* Sr$_{6}$PdPt (R$\bar{3}$): r2SCAN σ$_{abs}$/V for a small spherical nanoparticle in water at λ = 400–700 nm 55 μm²/μm³, σ$_{abs}$/V for a small spherical nanoparticle in water at λ = 700–1350 nm 7.6 μm²/μm³
* PtAgSn$_{2}$ (P$\bar{3}$m1): r2SCAN σ$_{abs}$/V for a small spherical nanoparticle in water at λ = 400–700 nm 18 μm²/μm³, σ$_{abs}$/V for a small spherical nanoparticle in water at λ = 700–1350 nm 3.8 μm²/μm³
* AsTe (P$\bar{3}$m1): r2SCAN+rVV10 σ$_{abs}$/V for a small spherical nanoparticle in water at λ = 400–700 nm 5.5 μm²/μm³, σ$_{abs}$/V for a small spherical nanoparticle in water at λ = 700–1350 nm 1.5 μm²/μm³
* Pd$_{7}$ZnBi$_{2}$As$_{2}$ (C2/m): r2SCAN σ$_{abs}$/V for a small spherical nanoparticle in water at λ = 400–700 nm 15 μm²/μm³, σ$_{abs}$/V for a small spherical nanoparticle in water at λ = 700–1350 nm 3.2 μm²/μm³
* MgTi$_{2}$Sn (P4/mmm): r2SCAN σ$_{abs}$/V for a small spherical nanoparticle in water at λ = 400–700 nm 16 μm²/μm³, σ$_{abs}$/V for a small spherical nanoparticle in water at λ = 700–1350 nm 5.2 μm²/μm³
* Ba$_{5}$LaIn$_{6}$ (Immm): r2SCAN σ$_{abs}$/V for a small spherical nanoparticle in water at λ = 400–700 nm 28 μm²/μm³, σ$_{abs}$/V for a small spherical nanoparticle in water at λ = 700–1350 nm 6.1 μm²/μm³
* YbYAgS$_{3}$ (C2/m): r2SCAN σ$_{abs}$/V for a small spherical nanoparticle in water at λ = 400–700 nm 3.3 μm²/μm³, σ$_{abs}$/V for a small spherical nanoparticle in water at λ = 700–1350 nm 4.0 μm²/μm³
* MgHfPd$_{4}$Zn$_{2}$ (P4/mmm): r2SCAN σ$_{abs}$/V for a small spherical nanoparticle in water at λ = 400–700 nm 20 μm²/μm³, σ$_{abs}$/V for a small spherical nanoparticle in water at λ = 700–1350 nm 6.5 μm²/μm³
* Ca6Ga2N (Fm-3m): r2SCAN σ$_{abs}$/V for a small spherical nanoparticle in water at λ = 400–700 nm 21 μm²/μm³, σ$_{abs}$/V for a small spherical nanoparticle in water at λ = 700–1350 nm 10 μm²/μm³
* Y$_{6}$CTe$_{3}$S$_{2}$ (C2/m): r2SCAN σ$_{abs}$/V for a small spherical nanoparticle in water at λ = 400–700 nm 16 μm²/μm³, σ$_{abs}$/V for a small spherical nanoparticle in water at λ = 700–1350 nm 13 μm²/μm³
* Ca$_{2}$Ag$_{6}$Sn (C2/m): r2SCAN σ$_{abs}$/V for a small spherical nanoparticle in water at λ = 400–700 nm 25 μm²/μm³, σ$_{abs}$/V for a small spherical nanoparticle in water at λ = 700–1350 nm 3.8 μm²/μm³
* Sc3P2Se (I4/mmm): r2SCAN σ$_{abs}$/V for a small spherical nanoparticle in water at λ = 400–700 nm 12 μm²/μm³, σ$_{abs}$/V for a small spherical nanoparticle in water at λ = 700–1350 nm 13 μm²/μm³